Simulation summary

Within GFN1-xTB (tight binding), a neutral Se-on-S antisite in Pt<sub>2</sub>S<sub>2</sub>Se<sub>4</sub>Ti (P-3m1) (supercell of 36 atoms) (remark: doubtful: it relaxed to a cell whose proportions differ from the given one's by over 8%) is found to have a density of states within about 0.4 eV of the Fermi level of 1.010 states/eV per atom. CoGaPtTi (R3m) was studied in PBEsol+DMFT, where its largest lasting moment of a d shell in the paramagnet equals 1.269 μB and its largest instantaneous moment of a d shell equals 1.672 μB. Within r2SCAN+SOC, K substituting for Na in Na2LiAu3 (P63/mmc) (1 in 12) (remark: doubtful: it includes the strain energy of another functional's geometry) is found to have a substitution energy of 0.50 eV. Co<sub>4</sub>Ti<sub>5</sub>W (P4/mmm) was studied in PBEsol (remark: without LO-TO splitting), where its top optical phonon equals 340 cm⁻¹.